Cp2MoH2-exposed amorphous HfO2 (6.7 OH·nm⁻²) carrying O-MoH(C5H5)2* from reaction with O-H*, with H2 released, reaction MoH(C5H5)2* + H2 → MoH2(C5H5)2* + H* (with that H on an atom that held the fragment), 1.19 nm² cell / ωB97M-V//r2SCAN+rVV10 (remark: not checked against measurements; one patch of a glass that a learned potential made; the saddle may be that of another motion) / transition-state level, with the zero of energy at the separated reactants 1.02 eV
clean Ru(0001), tetrakis(dimethylamido)hafnium adsorbed on a full inhibitor layer of CF3C2H4SH (bound by CF3C2H4SH → C3H4SF3* + ½ H2; 5.7 per nm²), 1.57 nm² cell, gas at 10 Pa / transition-state theory on rev-vdW-DF2//r2SCAN+rVV10 (remark: not checked against measurements; with estimated vibrations) / log10 θ_eq of the intact molecule at 250 °C, neglecting reactions -11.8
α-cristobalite SiO2(101) with 4.9 single silanols per nm², reaction O-H* + Mo(PhEt)2 → O-Mo(PhEt)(PhEt·H)* (Mo(PhEt)2 = bis(ethylbenzene)molybdenum), 1.63 nm² cell, gas at 10 Pa / transition-state theory on rev-vdW-DF2//r2SCAN+rVV10 (remark: this method missed its lab check on sticking probabilities; a lower path may exist) / Arrhenius activation energy at 250 °C, relative to the adsorbed state 1.28 eV / log10 of the rate constant from the adsorbed state in s⁻¹ at 250 °C -0.6 / decadic logarithm of the reverse reaction rate constant, k in s⁻¹, at 250 °C 4.5 / log10(r_fwd / s⁻¹) per site at 250 °C, reverse reaction neglected -7.3
clean W(110), HfCl4 adsorbed on a full inhibitor layer of butanethiol (bound by BuSH → C4H9S* + ½ H2; 6.1 per nm²), less one molecule per cell,, 1.48 nm² cell / transition-state theory on r2SCAN+rVV10 (remark: not checked against measurements; the reference layer relaxed to a lower form; with estimated vibrations) / log10(k_des/s⁻¹) for molecular desorption at 150 °C 12.5
clean Cu(111), reaction HfCp2Me2 → HfC11H13* + CH3* (HfCp2Me2 = bis(cyclopentadienyl)dimethylhafnium) at a full inhibitor layer of acetylacetone (enol) (bound by Hacac → C5H7O2* + ½ H2; 2.7 per nm²), less one molecule per cell,, 1.48 nm² cell, gas at 10 Pa / transition-state theory on optB88-vdW//r2SCAN+rVV10 (remark: not checked against measurements; a lower path may exist; from a constrained structure, not a true saddle; the inhibitors move aside, over an unknown barrier; with estimated vibrations) / Arrhenius activation energy at 250 °C, relative to the adsorbed state 1.09 eV / log10 of the rate constant from the adsorbed state in s⁻¹ at 250 °C 1.5 / decadic logarithm of the reverse reaction rate constant, k in s⁻¹, at 250 °C 7.7 / log10(r_fwd / s⁻¹) per site at 250 °C, reverse reaction neglected -2.3
bare TiN(100), reaction Ru(cymene)(chd) → Ru(chd)* + cymene* (Ru(cymene)(chd) = (1,3-cyclohexadiene)(p-cymene)ruthenium) at a full inhibitor layer of acetic acid (bound by AcOH → C2H3O2* + ½ H2; 5.6 per nm²), less one molecule per cell,, 1.78 nm² cell / optB88-vdW//r2SCAN+rVV10 (remark: not checked against measurements; from a constrained structure, not a true saddle) / transition-state level, with the zero of energy at the separated reactants 3.80 eV / E_a from the adsorbed state 5.06 eV / increase in TS energy caused by the inhibitor, relative to the uninhibited surface, each at its best site 4.17 eV